Calculated properties

According to DFT (PBE), the Cu-Ag-In-Sn compound Cu$_3$AgIn$_3$Sn (space group No. 25) has an average distance between Ag and its 9 nearest neighbours of 2.875 angstrom.